Pt7Cu in Fm-3m | HISS | computed band gap 0.0 eV
ordered In0.8Al0.2P0.6Sb0.4 in Imm2 | DFT-LDA | volume 27 Å³/atom
AcLaTl2Se3S in Pm | r²SCAN | volume 33 Å³/atom
CsLuO2 in R-3m | TPSSh | computed smallest direct gap 3.599 eV
Sn3Ge8Si in P3m1 | PET-MAD-S 1.6 (machine-learned potential) | elastic constant C44 26.97 GPa | Poisson's ratio (Hill average) 0.259 | Vickers hardness (empirical estimate) 4.832 GPa | longitudinal speed of sound in a polycrystal 4.358 km/s | transverse speed of sound in a polycrystal 2.484 km/s | elastic Debye temperature 278.3 K
Y2ZrN3 in P-3m1 | PBEsol+SOC | density of states within about 0.2 eV of the Fermi level 0.193 states/eV per atom
MgCu4Tl in F-43m | WC | density of states within about 0.2 eV of the Fermi level 0.434 states/eV per atom | elastic constant C12 90.98 GPa
rhombohedral Ca3SiO5 in R3m, -1.2% biaxial strain in the (10-10) plane | TASK | computed band gap 5.5 eV
InBiO2 in R-3m | r²SCAN | lowest optical phonon at the zone centre (negative if imaginary) 55.48 cm⁻¹
ordered Hf0.5Ti0.5C in Pmmn | GGA-PBEsol | formation energy -0.9 eV/atom
K2GaH5 in P4/mmm | MS2 | volume 15 Å³/atom
Sc2ZnPd in Fm-3m | r²SCAN | density of states within about 0.2 eV of the Fermi level 0.590 states/eV per atom | mean Fermi velocity 5.341 10⁵ m/s | Drude plasma energy (mean over directions) 5.047 eV | resistivity times mean free path, ρλ (mean over directions) 11.05 10⁻¹⁶ Ω m²